Relaxed structures from a DFT study of O on C's site at the Si core of the Frank partial of vacancy type in SiC (P63mc)

They can include metastable forms and reference structures, such as a clean host or a free molecule. Learned potentials proposed many of the starting structures, and made any amorphous part.

The defect in the perfect supercell (C383OSi384, charge +1, net moment 1 μB), relaxed in r2SCAN:
768
Lattice="15.992 -20.1532 0 15.992 20.1532 0 0 0 12.3107" pbc="T T T"
Si 17.843 -17.639 0.043
C 17.747 -15.776 0.002
C 21.321 -13.23 0
Si 21.323 -10.078 -0.001
C 10.661 -8.189 -0.001
C 21.322 -8.191 -0.001
Si 7.108 -7.559 0
Si 23.099 -7.558 0
C 7.108 -5.663 0.002
C 12.439 -5.664 -0.001
C 17.769 -5.664 -0.001
C 23.1 -5.663 0
Si 5.333 -5.042 0.003
Si 10.662 -5.04 0
Si 15.992 -5.039 -0.001
Si 21.322 -5.04 -0.001
Si 26.653 -5.04 0.001
C 5.333 -3.152 0.005
C 10.662 -3.151 0.002
C 15.992 -3.151 0
C 21.323 -3.151 -0.001
C 26.655 -3.149 0
Si 3.559 -2.526 0.008
Si 8.887 -2.521 0.003
Si 14.216 -2.52 0
Si 19.546 -2.52 -0.001
Si 24.876 -2.519 -0.001
C 3.556 -0.627 0.01
C 8.885 -0.625 0.004
C 14.215 -0.625 0.001
C 19.546 -0.625 -0.001
C 30.228 -0.592 0.003
Si 5.338 -0.005 0.007
Si 10.663 -0.001 0.002
Si 15.992 -0.001 0
C 5.329 1.885 0.007
C 10.661 1.887 0.002
C 15.992 1.888 0
Si 7.112 2.518 0.003
Si 12.439 2.519 0.001
Si 17.768 2.519 -0.001
C 7.105 4.412 0.002
C 12.437 4.414 0.001
C 17.768 4.413 -0.001
Si 5.331 5.038 0.002
Si 10.662 5.038 0.001
Si 15.991 5.037 0
C 10.661 6.926 0.001
C 15.991 6.926 0
Si 8.885 7.557 0.001
Si 14.215 7.557 0.001
Si 19.544 7.557 -0.001
C 8.884 9.452 0
C 14.215 9.453 0.001
C 19.545 9.452 0
Si 10.662 10.076 0.001
Si 15.992 10.075 0.001
Si 21.322 10.075 0
C 10.662 11.965 0.001
C 15.992 11.966 0.002
C 21.323 11.964 0.001
Si 12.438 12.595 0.002
Si 17.769 12.593 0.002
C 12.439 14.493 0.002
C 17.77 14.491 0.004
Si 15.993 15.109 0.005
C 15.996 17.006 0.01
Si 14.221 17.633 0.003
Si 16.018 20.07 0.045
O 16.169 -18.397 0.297
C 15.116 -15.775 1.516
Si 13.322 -15.122 1.525
Si 18.657 -15.12 1.547
C 13.332 -13.237 1.531
C 18.654 -13.237 1.534
Si 11.549 -12.598 1.533
Si 16.879 -12.598 1.532
C 11.551 -10.704 1.535
C 16.88 -10.706 1.534
C 22.211 -10.703 1.538
Si 7.995 -10.078 1.538
Si 13.326 -10.077 1.535
Si 18.657 -10.079 1.536
C 7.996 -8.189 1.539
C 13.327 -8.19 1.537
C 18.657 -8.191 1.537
C 23.988 -8.189 1.539
Si 9.773 -7.558 1.538
Si 15.103 -7.558 1.537
Si 20.434 -7.559 1.538
Si 25.765 -7.558 1.54
C 9.774 -5.663 1.539
C 15.104 -5.664 1.538
C 20.434 -5.664 1.538
C 25.765 -5.662 1.539
Si 7.998 -5.041 1.541
Si 13.327 -5.039 1.538
Si 18.657 -5.04 1.538
Si 23.987 -5.04 1.539
C 2.672 -3.156 1.547
C 7.998 -3.151 1.542
C 13.327 -3.151 1.539
C 18.658 -3.151 1.538
C 23.989 -3.15 1.538
C 29.323 -3.143 1.539
Si 6.223 -2.523 1.544
Si 11.551 -2.52 1.54
Si 16.881 -2.52 1.538
Si 22.211 -2.52 1.538
Si 27.541 -2.52 1.538
C 6.221 -0.627 1.546
C 11.55 -0.625 1.541
C 16.881 -0.625 1.539
C 22.213 -0.625 1.537
C 27.548 -0.622 1.534
Si 8 -0.002 1.543
Si 13.328 -0.001 1.54
Si 18.657 -0.001 1.538
Si 23.988 -0.001 1.536
Si 29.319 -0.008 1.545
C 7.996 1.887 1.543
C 13.326 1.888 1.54
C 18.657 1.888 1.538
C 23.99 1.888 1.534
C 29.353 1.882 1.512
Si 9.775 2.519 1.541
Si 15.103 2.519 1.539
Si 20.433 2.519 1.536
Si 25.763 2.521 1.531
C 4.439 4.41 1.541
C 9.772 4.413 1.54
C 15.103 4.414 1.539
C 20.433 4.414 1.536
C 25.765 4.414 1.532
Si 7.997 5.038 1.541
Si 13.326 5.037 1.539
Si 18.656 5.037 1.538
Si 23.985 5.038 1.534
C 7.995 6.925 1.54
C 13.326 6.926 1.54
C 18.656 6.926 1.538
C 23.987 6.926 1.536
Si 6.22 7.557 1.539
Si 11.55 7.557 1.54
Si 16.879 7.557 1.539
Si 22.209 7.557 1.537
C 11.549 9.452 1.54
C 16.88 9.452 1.54
C 22.211 9.452 1.538
Si 7.996 10.076 1.539
Si 13.326 10.075 1.54
Si 18.657 10.074 1.54
C 13.327 11.966 1.54
C 18.657 11.964 1.541
Si 15.103 12.593 1.541
Si 20.435 12.592 1.54
C 15.104 14.491 1.543
C 20.437 14.488 1.542
Si 13.328 15.113 1.54
Si 18.662 15.106 1.544
Si 15.103 -17.638 1.614
C 0.904 -0.642 1.566
Si 2.686 -0.017 1.558
C 2.683 1.876 1.563
Si 4.463 2.517 1.553
Si 16.89 17.611 1.557
C 16.004 -18.277 3.093
Si 17.783 -17.637 3.101
C 17.772 -15.747 3.082
Si 16 -15.119 3.074
C 10.662 -13.228 3.072
C 15.991 -13.236 3.068
C 21.322 -13.229 3.077
Si 14.214 -12.597 3.072
Si 19.546 -12.598 3.076
C 8.885 -10.702 3.076
C 14.215 -10.705 3.073
C 19.545 -10.705 3.074
Si 10.661 -10.078 3.075
Si 15.991 -10.078 3.073
Si 21.323 -10.078 3.076
C 10.662 -8.19 3.076
C 15.992 -8.191 3.075
C 21.322 -8.19 3.077
Si 7.108 -7.559 3.078
Si 12.438 -7.558 3.076
Si 17.769 -7.558 3.076
Si 23.099 -7.558 3.078
C 7.109 -5.664 3.079
C 12.439 -5.664 3.077
C 17.769 -5.665 3.076
C 23.1 -5.663 3.077
Si 5.334 -5.043 3.081
Si 10.662 -5.04 3.078
Si 15.992 -5.039 3.076
Si 21.322 -5.04 3.077
Si 26.653 -5.04 3.078
C 5.335 -3.153 3.083
C 10.662 -3.151 3.079
C 15.992 -3.151 3.077
C 21.323 -3.151 3.076
C 26.656 -3.149 3.077
Si 3.561 -2.528 3.088
Si 8.887 -2.521 3.081
Si 14.216 -2.52 3.078
Si 19.546 -2.52 3.077
Si 24.876 -2.52 3.076
C 3.562 -0.631 3.092
C 8.885 -0.625 3.082
C 14.215 -0.625 3.079
C 19.546 -0.625 3.076
C 24.88 -0.624 3.074
C 30.212 -0.627 3.081
Si 5.34 -0.005 3.087
Si 10.663 -0.001 3.08
Si 15.992 -0.001 3.078
Si 21.322 -0.001 3.075
Si 26.654 -0.002 3.075
C 5.338 1.885 3.089
C 10.661 1.887 3.08
C 15.991 1.888 3.077
C 21.323 1.888 3.074
C 26.664 1.887 3.064
Si 7.115 2.519 3.084
Si 12.439 2.519 3.079
Si 17.768 2.519 3.076
Si 23.098 2.519 3.072
Si 28.437 2.521 3.071
C 7.107 4.412 3.08
C 12.437 4.414 3.078
C 17.768 4.414 3.076
C 23.099 4.414 3.072
C 28.434 4.411 3.066
Si 5.333 5.038 3.081
Si 10.662 5.037 3.079
Si 15.991 5.037 3.077
Si 21.32 5.037 3.075
Si 26.651 5.038 3.07
C 10.661 6.926 3.079
C 15.991 6.926 3.078
C 21.322 6.926 3.076
Si 8.885 7.557 3.079
Si 14.214 7.557 3.078
Si 19.544 7.557 3.077
Si 24.875 7.557 3.074
C 8.884 9.452 3.078
C 14.214 9.452 3.079
C 19.545 9.452 3.078
Si 10.661 10.076 3.078
Si 15.991 10.074 3.079
Si 21.322 10.074 3.078
C 10.662 11.965 3.078
C 15.992 11.965 3.08
C 21.323 11.963 3.079
Si 12.438 12.595 3.079
Si 17.769 12.592 3.08
C 12.44 14.493 3.079
C 17.77 14.488 3.082
Si 15.993 15.106 3.085
C 15.994 16.997 3.088
Si 14.217 17.628 3.084
Si 15.997 20.136 3.101
Si 15.101 -17.634 4.623
C 15.104 -15.742 4.605
Si 13.325 -15.113 4.608
Si 18.662 -15.115 4.621
C 13.326 -13.228 4.61
C 18.657 -13.229 4.614
Si 11.547 -12.595 4.612
Si 16.881 -12.596 4.61
C 11.55 -10.702 4.613
C 16.88 -10.704 4.611
C 22.21 -10.702 4.616
Si 7.995 -10.078 4.615
Si 13.326 -10.077 4.612
Si 18.657 -10.078 4.614
C 7.996 -8.189 4.616
C 13.327 -8.19 4.614
C 18.657 -8.191 4.615
C 23.988 -8.189 4.617
Si 9.773 -7.558 4.615
Si 15.104 -7.557 4.614
Si 20.434 -7.558 4.616
Si 25.765 -7.558 4.617
C 9.774 -5.664 4.617
C 15.104 -5.664 4.615
C 20.434 -5.664 4.616
C 25.766 -5.662 4.617
Si 7.998 -5.041 4.618
Si 13.327 -5.039 4.616
Si 18.657 -5.04 4.615
Si 23.988 -5.04 4.616
C 2.668 -3.154 4.624
C 7.998 -3.152 4.62
C 13.327 -3.151 4.617
C 18.658 -3.151 4.615
C 23.989 -3.15 4.615
C 29.32 -3.151 4.62
Si 6.224 -2.522 4.623
Si 11.551 -2.52 4.618
Si 16.881 -2.52 4.616
Si 22.211 -2.52 4.615
Si 27.541 -2.521 4.617
C 0.894 -0.631 4.63
C 6.222 -0.627 4.625
C 11.55 -0.625 4.619
C 16.881 -0.625 4.616
C 22.212 -0.625 4.614
C 27.544 -0.625 4.614
Si 2.672 -0.007 4.629
Si 8 -0.002 4.622
Si 13.328 -0.001 4.618
Si 18.657 -0.001 4.615
Si 23.988 -0.001 4.613
Si 29.317 -0.004 4.619
C 2.672 1.883 4.629
C 7.998 1.887 4.622
C 13.326 1.888 4.618
C 18.656 1.888 4.615
C 23.99 1.888 4.609
C 29.321 1.886 4.607
Si 4.45 2.518 4.626
Si 9.776 2.519 4.62
Si 15.103 2.519 4.617
Si 20.432 2.519 4.613
Si 25.765 2.52 4.607
C 4.443 4.412 4.619
C 9.772 4.413 4.618
C 15.103 4.414 4.617
C 20.433 4.413 4.613
C 25.765 4.413 4.607
Si 7.997 5.038 4.619
Si 13.326 5.037 4.617
Si 18.655 5.037 4.615
Si 23.985 5.038 4.611
C 7.995 6.926 4.617
C 13.326 6.926 4.617
C 18.656 6.926 4.616
C 23.988 6.926 4.613
Si 6.22 7.558 4.617
Si 11.55 7.557 4.618
Si 16.879 7.557 4.617
Si 22.209 7.557 4.614
C 11.549 9.452 4.617
C 16.88 9.452 4.618
C 22.211 9.452 4.616
Si 7.996 10.076 4.617
Si 13.326 10.075 4.618
Si 18.657 10.074 4.617
C 13.326 11.965 4.618
C 18.657 11.964 4.619
Si 15.103 12.593 4.62
Si 20.435 12.593 4.618
C 15.104 14.489 4.622
C 20.436 14.489 4.62
Si 13.327 15.111 4.62
Si 18.66 15.109 4.622
Si 16.885 17.625 4.627
C 15.994 -18.268 6.144
Si 15.993 -15.109 6.144
C 10.66 -13.226 6.15
C 15.991 -13.225 6.147
Si 14.213 -12.592 6.149
C 26.65 1.888 6.146
Si 23.096 2.519 6.148
Si 28.422 2.52 6.143
C 23.098 4.414 6.149
C 28.428 4.414 6.144
Si 26.649 5.04 6.147
Si 17.77 -17.633 6.162
C 17.768 -15.74 6.155
C 21.322 -13.228 6.156
Si 19.547 -12.595 6.154
C 8.884 -10.701 6.154
C 14.215 -10.701 6.151
C 19.545 -10.702 6.153
Si 10.66 -10.076 6.152
Si 15.991 -10.075 6.15
Si 21.323 -10.077 6.154
C 10.661 -8.189 6.154
C 15.992 -8.189 6.152
C 21.323 -8.19 6.155
Si 7.108 -7.559 6.155
Si 12.438 -7.557 6.153
Si 17.769 -7.558 6.154
Si 23.1 -7.558 6.155
C 7.108 -5.663 6.157
C 12.439 -5.663 6.154
C 17.77 -5.664 6.154
C 23.1 -5.663 6.155
Si 5.333 -5.042 6.159
Si 10.662 -5.039 6.156
Si 15.992 -5.039 6.154
Si 21.323 -5.04 6.154
Si 26.653 -5.04 6.156
C 5.332 -3.151 6.161
C 10.662 -3.151 6.157
C 15.992 -3.151 6.155
C 21.323 -3.151 6.154
C 26.654 -3.15 6.156
Si 3.558 -2.523 6.163
Si 8.887 -2.52 6.159
Si 14.216 -2.52 6.156
Si 19.546 -2.52 6.154
Si 24.875 -2.52 6.154
C 3.556 -0.626 6.167
C 8.885 -0.625 6.161
C 14.215 -0.625 6.156
C 19.546 -0.625 6.154
C 24.877 -0.625 6.153
C 30.209 -0.625 6.156
Si 5.334 -0.003 6.163
Si 10.663 -0.001 6.159
Si 15.992 -0.001 6.155
Si 21.322 -0.001 6.153
Si 26.65 -0.001 6.152
C 5.332 1.886 6.164
C 10.661 1.888 6.159
C 15.992 1.888 6.155
C 21.321 1.887 6.151
Si 7.11 2.519 6.161
Si 12.439 2.519 6.157
Si 17.768 2.519 6.154
C 7.107 4.413 6.158
C 12.437 4.414 6.156
C 17.768 4.414 6.154
Si 5.333 5.038 6.158
Si 10.661 5.037 6.157
Si 15.991 5.037 6.155
Si 21.32 5.037 6.152
C 10.66 6.926 6.157
C 15.991 6.926 6.156
C 21.322 6.926 6.153
Si 8.885 7.557 6.156
Si 14.214 7.557 6.156
Si 19.544 7.557 6.154
Si 24.873 7.558 6.152
C 8.884 9.452 6.156
C 14.214 9.453 6.156
C 19.545 9.452 6.156
Si 10.661 10.076 6.156
Si 15.991 10.075 6.157
Si 21.322 10.075 6.155
C 10.661 11.965 6.156
C 15.992 11.965 6.158
C 21.323 11.964 6.156
Si 12.438 12.595 6.157
Si 17.769 12.593 6.158
C 12.439 14.491 6.158
C 17.769 14.489 6.16
Si 15.993 15.11 6.16
C 15.993 17.001 6.163
Si 14.216 17.631 6.159
Si 15.992 20.149 6.162
Si 15.093 -17.627 7.665
C 15.1 -15.736 7.678
Si 13.32 -15.109 7.682
Si 18.658 -15.113 7.691
C 13.324 -13.224 7.687
C 18.656 -13.228 7.692
Si 11.545 -12.592 7.688
Si 16.882 -12.587 7.684
C 11.549 -10.699 7.691
C 16.881 -10.698 7.688
C 22.21 -10.702 7.694
Si 7.994 -10.077 7.692
Si 13.325 -10.074 7.69
Si 18.658 -10.076 7.692
C 7.996 -8.188 7.694
C 13.327 -8.188 7.692
C 18.658 -8.189 7.693
C 23.988 -8.189 7.694
Si 9.773 -7.557 7.693
Si 15.104 -7.557 7.692
Si 20.435 -7.558 7.693
Si 25.765 -7.558 7.695
C 9.773 -5.663 7.694
C 15.104 -5.663 7.693
C 20.435 -5.664 7.693
C 25.766 -5.662 7.695
Si 7.997 -5.04 7.696
Si 13.327 -5.039 7.693
Si 18.658 -5.039 7.693
Si 23.988 -5.04 7.694
C 2.666 -3.15 7.701
C 7.997 -3.151 7.698
C 13.327 -3.151 7.695
C 18.658 -3.151 7.693
C 23.989 -3.151 7.693
C 29.32 -3.148 7.697
Si 6.221 -2.521 7.699
Si 11.551 -2.52 7.696
Si 16.881 -2.52 7.694
Si 22.21 -2.52 7.693
Si 27.54 -2.52 7.694
C 0.889 -0.624 7.704
C 6.218 -0.625 7.702
C 11.55 -0.625 7.697
C 16.881 -0.625 7.694
C 22.211 -0.625 7.692
C 27.541 -0.624 7.692
Si 2.666 -0.001 7.702
Si 7.998 -0.002 7.7
Si 13.328 -0.001 7.695
Si 18.657 -0.001 7.693
Si 23.985 -0.001 7.691
Si 29.314 0 7.689
C 2.663 1.888 7.704
C 7.993 1.887 7.701
C 13.326 1.888 7.695
C 18.657 1.887 7.692
C 23.981 1.887 7.686
C 29.312 1.889 7.679
Si 4.442 2.52 7.7
Si 9.773 2.519 7.698
Si 15.104 2.519 7.694
Si 20.433 2.519 7.691
Si 25.751 2.52 7.681
C 4.44 4.413 7.697
C 9.771 4.413 7.697
C 15.103 4.414 7.694
C 20.433 4.413 7.691
C 25.76 4.415 7.684
Si 7.996 5.037 7.697
Si 13.326 5.037 7.695
Si 18.656 5.037 7.693
Si 23.982 5.039 7.688
C 7.995 6.925 7.696
C 13.326 6.926 7.695
C 18.656 6.926 7.693
C 23.985 6.927 7.69
Si 6.219 7.557 7.695
Si 11.55 7.557 7.695
Si 16.88 7.557 7.695
Si 22.208 7.558 7.692
C 11.549 9.453 7.695
C 16.88 9.452 7.695
C 22.21 9.452 7.694
Si 7.996 10.076 7.695
Si 13.326 10.076 7.695
Si 18.657 10.075 7.695
C 13.327 11.966 7.696
C 18.657 11.965 7.697
Si 15.104 12.595 7.697
Si 20.434 12.594 7.696
C 15.104 14.493 7.7
C 20.435 14.49 7.697
Si 13.327 15.114 7.697
Si 18.659 15.111 7.698
Si 16.883 17.632 7.7
C 15.993 -18.268 9.189
Si 17.76 -17.629 9.231
C 17.76 -15.739 9.23
Si 15.99 -15.09 9.203
C 10.657 -13.223 9.227
C 15.992 -13.215 9.221
C 21.32 -13.229 9.234
Si 14.211 -12.588 9.224
Si 19.545 -12.598 9.232
C 8.883 -10.7 9.231
C 14.214 -10.698 9.228
C 19.544 -10.705 9.232
Si 10.659 -10.074 9.229
Si 15.991 -10.075 9.229
Si 21.322 -10.078 9.233
C 10.661 -8.187 9.231
C 15.992 -8.189 9.231
C 21.322 -8.19 9.232
Si 7.108 -7.558 9.233
Si 12.438 -7.557 9.231
Si 17.769 -7.557 9.232
Si 23.099 -7.558 9.233
C 7.108 -5.663 9.235
C 12.439 -5.663 9.232
C 17.769 -5.664 9.232
C 23.1 -5.663 9.233
Si 5.332 -5.041 9.236
Si 10.662 -5.039 9.233
Si 15.993 -5.039 9.232
Si 21.323 -5.04 9.232
Si 26.653 -5.039 9.234
C 5.33 -3.15 9.238
C 10.662 -3.151 9.235
C 15.993 -3.151 9.232
C 21.323 -3.151 9.232
C 26.655 -3.149 9.234
Si 3.556 -2.522 9.238
Si 8.887 -2.52 9.236
Si 14.216 -2.52 9.233
Si 19.546 -2.52 9.232
Si 24.875 -2.52 9.232
C 3.55 -0.624 9.243
C 8.885 -0.625 9.237
C 14.216 -0.625 9.234
C 19.546 -0.625 9.232
C 24.876 -0.625 9.231
C 30.207 -0.619 9.233
Si 5.332 -0.003 9.241
Si 10.663 -0.001 9.236
Si 15.992 -0.001 9.233
Si 21.322 -0.001 9.231
Si 26.649 0 9.228
Si 31.978 0.002 9.232
C 5.319 1.886 9.244
C 10.661 1.887 9.236
C 15.992 1.888 9.233
C 21.322 1.887 9.23
C 26.636 1.888 9.217
Si 7.106 2.519 9.24
Si 12.439 2.519 9.234
Si 17.768 2.519 9.232
Si 23.096 2.519 9.228
Si 28.401 2.527 9.203
C 7.104 4.412 9.236
C 12.437 4.414 9.234
C 17.768 4.414 9.232
C 23.098 4.414 9.228
C 28.419 4.418 9.218
Si 5.33 5.038 9.234
Si 10.662 5.038 9.235
Si 15.991 5.037 9.233
Si 21.32 5.038 9.23
Si 26.641 5.044 9.222
C 10.66 6.926 9.234
C 15.991 6.926 9.233
C 21.321 6.926 9.231
Si 8.885 7.558 9.234
Si 14.215 7.557 9.234
Si 19.544 7.557 9.232
Si 24.871 7.56 9.229
C 8.884 9.452 9.233
C 14.215 9.453 9.234
C 19.545 9.452 9.234
Si 10.662 10.076 9.234
Si 15.992 10.075 9.234
Si 21.322 10.075 9.233
C 10.662 11.966 9.234
C 15.992 11.966 9.236
C 21.322 11.965 9.234
Si 12.438 12.596 9.235
Si 17.769 12.595 9.235
C 12.439 14.494 9.237
C 17.769 14.492 9.237
Si 15.993 15.114 9.238
C 15.994 17.011 9.242
Si 14.214 17.636 9.234
Si 14.964 -17.535 10.538
C 15.085 -15.7 10.738
C 29.275 1.886 10.744
Si 13.301 -15.09 10.752
Si 18.652 -15.122 10.766
C 13.318 -13.214 10.764
C 18.652 -13.237 10.774
Si 11.541 -12.587 10.766
Si 16.879 -12.594 10.765
C 11.547 -10.697 10.768
C 16.879 -10.703 10.769
C 22.211 -10.703 10.771
Si 7.994 -10.077 10.771
Si 13.325 -10.075 10.768
Si 18.657 -10.078 10.77
C 7.996 -8.188 10.772
C 13.327 -8.189 10.77
C 18.657 -8.191 10.771
C 23.988 -8.189 10.772
Si 9.773 -7.557 10.771
Si 15.103 -7.557 10.77
Si 20.434 -7.558 10.771
Si 25.765 -7.558 10.773
C 9.773 -5.663 10.772
C 15.104 -5.664 10.771
C 20.434 -5.664 10.771
C 25.765 -5.662 10.773
Si 7.997 -5.04 10.773
Si 13.327 -5.039 10.771
Si 18.657 -5.039 10.771
Si 23.987 -5.04 10.772
C 7.997 -3.151 10.775
C 13.327 -3.151 10.772
C 18.658 -3.151 10.771
C 23.989 -3.15 10.771
C 2.663 -3.144 10.779
C 29.322 -3.141 10.777
Si 6.222 -2.522 10.776
Si 11.551 -2.52 10.773
Si 16.881 -2.52 10.771
Si 22.21 -2.52 10.771
Si 27.54 -2.519 10.772
C 0.883 -0.594 10.794
C 6.219 -0.626 10.778
C 11.55 -0.625 10.774
C 16.881 -0.625 10.772
C 22.212 -0.625 10.77
C 27.546 -0.622 10.771
Si 2.674 -0.009 10.781
Si 7.999 -0.002 10.776
Si 13.328 -0.001 10.773
Si 18.657 -0.001 10.771
Si 23.986 -0.001 10.769
Si 29.316 0.003 10.763
C 2.631 1.881 10.794
C 7.995 1.887 10.776
C 13.326 1.888 10.773
C 18.657 1.888 10.771
C 23.987 1.888 10.768
Si 4.44 2.52 10.784
Si 9.774 2.519 10.774
Si 15.104 2.519 10.772
Si 20.433 2.519 10.769
Si 25.759 2.521 10.763
C 4.435 4.41 10.775
C 9.771 4.413 10.774
C 15.103 4.414 10.772
C 20.433 4.414 10.769
C 25.762 4.415 10.764
Si 7.996 5.038 10.774
Si 13.326 5.037 10.773
Si 18.656 5.037 10.771
Si 23.983 5.039 10.767
C 7.995 6.925 10.773
C 13.326 6.927 10.773
C 18.656 6.926 10.771
C 23.986 6.927 10.768
Si 6.22 7.557 10.772
Si 11.55 7.557 10.773
Si 16.88 7.557 10.772
Si 22.209 7.558 10.77
C 11.55 9.453 10.773
C 16.88 9.453 10.773
C 22.21 9.452 10.771
Si 7.996 10.076 10.772
Si 13.327 10.076 10.773
Si 18.657 10.075 10.773
C 13.327 11.966 10.774
C 18.657 11.965 10.774
Si 15.104 12.595 10.774
Si 20.434 12.595 10.773
C 15.104 14.493 10.776
C 20.434 14.492 10.775
Si 13.327 15.115 10.776
Si 18.657 15.113 10.776
Si 16.881 17.632 10.781
Si 15.983 -15.12 12.292
C 10.66 -13.227 12.305
C 15.99 -13.237 12.303
Si 14.212 -12.594 12.304
Si 19.546 -12.599 12.309
C 8.884 -10.701 12.309
C 14.215 -10.703 12.307
C 19.545 -10.706 12.309
Si 10.66 -10.076 12.309
Si 15.991 -10.077 12.307
C 15.992 -8.19 12.309
Si 12.438 -7.557 12.309
Si 17.769 -7.558 12.309
C 24.88 -0.623 12.308
Si 21.322 -0.001 12.309
Si 26.653 0.001 12.307
C 21.322 1.888 12.308
C 26.657 1.89 12.304
Si 23.097 2.519 12.306
Si 28.427 2.525 12.295
C 23.098 4.414 12.306
C 28.43 4.415 12.297
Si 21.32 5.038 12.308
Si 26.646 5.04 12.303
C 21.322 6.926 12.309
Si 24.873 7.558 12.307
